PET-OMat-S (machine-learned potential) gives Sc2Co3Ga in R-3m (-0.5% uniaxial strain along [1-100]) an energy relative to the unstrained cell of 0.163 meV/atom and a uniaxial stress, positive in tension of -0.711 GPa.

PBEsol gives rhombohedral AsCa2Rh3 in R-3m a density of states within about 0.2 eV of the Fermi level of 0.526 states/eV per atom.

r2SCAN gives orthorhombic Ba2GeSi in Amm2 (remark: doubtful) a mean Fermi velocity of 2.865 10⁵ m/s.

HSE06+BSE predicts that cubic F6GaKTl2 in Fm-3m has a refractive index at 589 nm with excitons of 1.845.

LDA gives Pb2CdSnTe4 in P4mm (-1.6% biaxial strain in the (110) plane) a density of states within about 0.2 eV of the Fermi level of 0.135 states/eV per atom.

rVV10 predicts that SnBiSe3 in R-3 has a formation energy of -0.3 eV/atom.

PBEsol predicts that trigonal In2MgRh3 in P-3m1 has a formation energy of -0.5 eV/atom.

PBEsol+DMFT gives orthorhombic Co2Ge2Lu in Fmmm a largest lasting moment of a d shell in the paramagnet of 0.168 μB, a largest instantaneous moment of a d shell of 1.401 μB and a mass enhancement of the quasiparticles of 1.315.

r2SCAN gives tetragonal CoFe2NiP4Pd4 in I-42m a density of states within about 0.4 eV of the Fermi level of 0.364 states/eV per atom, a highest zone-centre vibration of the computed cell of 456.1 cm⁻¹ and an energy of mixing from FeCoPd2P2 and FeNiPd2P2 in the P-4m2 structure of -8.816 meV/atom.

PET-MAD-S 1.6 (machine-learned potential) gives rhombohedral CdPb3S3Se in R3m (using the MgPb3S3Se cell parameters) a lowest optical phonon at the zone centre (negative if imaginary) of 38.81 cm⁻¹.

r2SCAN predicts that hexagonal CaSnZn in P63mc has a lowest optical phonon at the zone centre (negative if imaginary) of 90.08 cm⁻¹.

PBEsol gives tetragonal GeS2 in P41212 a theoretical smallest direct gap of 2.132 eV.

r2SCAN gives GaN (uniaxial strain ∥ [1-100]: +1.2%) a lattice constant a of 3.214 Å, a lattice constant c of 5.183 Å, a density of 6.043 g/cm³, a mean distance to the nearest neighbour of 1.953 Å, a shortest distance from Ga to its first shell of neighbours of 1.953 Å and a longest distance from Ga to its first shell of neighbours of 1.958 Å. Experimentally, unstrained GaN (hexagonal, P63mc) has a = 3.19, c = 5.177 Å (polycrystal, powder X-ray diffraction). Experimentally, unstrained GaN (wurtzite, P63mc) has a density of 6.15 g/cm³ (300 K).

HSE06 gives tetragonal Ca2O4Ta in I4/mmm (2 GPa) a theoretical band gap of 0.0 eV.

r2SCAN predicts that tetragonal Al2S4Zn in P-42m has a density of 2.863 g/cm³, a mean distance to the nearest neighbour of 2.277 Å, a lattice constant a of 5.171 Å, a lattice constant c of 5.370 Å and a mean distance from the S site to its 3 nearest neighbours of 2.290 Å. Experimentally, Al2S4Zn (wurtzite, P63mc) has a density of 2.727 g/cm³ (prepared at 1100 C, X-ray diffraction).

PBEsol gives Ti3InN2 in P63/mmc a lowest optical phonon at the zone centre (negative if imaginary) of 62.18 cm⁻¹, a resistivity from phonons at 300 K (in the basal plane) of 63.51 μΩ cm, a resistivity from phonons at 300 K (along c) of 64.42 μΩ cm, an electron-phonon coupling constant λ of 0.545 and an electrons' mean free path at 300 K of 3.118 nm.

HISS predicts that rhombohedral CaF6Mn in R-3 (+1.5% biaxial strain in (0001), no Poisson relaxation) (remark: without LO-TO splitting) has a highest zone-center phonon frequency of 679 cm-1.

PET-OMAD-S (machine-learned potential) gives orthorhombic Na2S2Se2SiZn in Fmm2 a formation energy of -0.8 eV/atom.

r²SCAN+D3(BJ) predicts that PdNiTe4 in P2/m has a lattice constant a of 5.190 Å, a lattice constant b of 3.943 Å, a lattice constant c of 6.868 Å, a density of 7.982 g/cm³, a mean distance to the nearest neighbour of 2.605 Å and a mean distance from Pd to its 6 nearest neighbours of 2.696 Å.

r2SCAN gives Ge5SSe3Te in I4mm a hole mass (harmonic mean over directions) of 0.107 m_e.

LDA gives orthorhombic CuIrVW in Pmmm a volume of 13 Å³/atom.

HSE06 predicts that rhombohedral In5Ni6Sn in R32 has a volume of 17 Å³/atom.

PBEsol predicts that trigonal IrLiS2 in P3m1 has a theoretical band gap of 1.1 eV.

PBEsol predicts that rhombohedral Al2MgO6Si in R-3 has a volume of 9 Å³/atom.